First-principles data

When LiO₈ (C2, No. 5) (under biaxial strain of -0.8% in the (001) plane) is calculated with DFT-HSE06, the calculated bandgap is 0.00 eV.

When H₃IO (R3m, No. 160) (using the H₃OBr cell parameters) is calculated with r2SCAN+D3(BJ) (remark: without LO-TO splitting), the highest phonon wavenumber at q = 0 (without LO–TO splitting) is 2933 cm^-1.

When ScGe (Cmcm) is calculated with MACE-MPA-0 (machine-learned potential), the lowest Γ-point phonon frequency excluding acoustic modes (imaginary reported as negative) is 110.8 cm^-1.

When RbCl2 (C2/m) (on the lattice of CsCl2) is calculated with DFT-HSE06, the lowest Γ-point phonon frequency excluding acoustic modes (imaginary reported as negative) is 28.65 cm^-1.

We ran DFT-r2SCAN on CdNiRhSc (F-43m, No. 216) and found that its average DOS within approximately ±0.2 eV of the Fermi level is 0.573 states/eV per atom and its ⟨v_F⟩ is 3.591 10⁵ m/s.

We ran DFT-r2SCAN on HgN2 (C2/m) and found that its formation energy from the elements is 0.06 eV/atom.

We ran rVV10 on HgSeSn (Cmme, No. 67) (+2% (001) biaxial strain, out-of-plane dimension fixed) and found that its average DOS within approximately ±0.2 eV of the Fermi level is 0.126 states/eV per atom and its average in-plane stress (tensile positive) is 1.688 GPa.

We ran LDA+SOC on CaSbSr (I4/mmm, No. 139) and found that its formation energy from the elements is -1.00 eV/atom.

When AuIrTi₄ (P4/mmm, No. 123) is calculated with TM, the formation energy from the elements is -0.50 eV/atom.

When NbS₈W₃ (R-3m, No. 166) is calculated with r2SCAN+D3(BJ), the formation energy from the elements is -0.83 eV/atom.

We ran DFT-r2SCAN on GeHgSb₂ (R-3m, No. 166) (using the InGeSb₂ cell parameters) (remark: without LO-TO splitting) and found that its highest phonon wavenumber at q = 0 (without LO–TO splitting) is 128 cm^-1.

When AsSc₂Te (P6₃/mmc, No. 194) (under biaxial strain of -3% in the (0001) plane) is calculated with optB88-vdW (remark: without LO-TO splitting), the highest phonon wavenumber at q = 0 (without LO–TO splitting) is 272 cm^-1.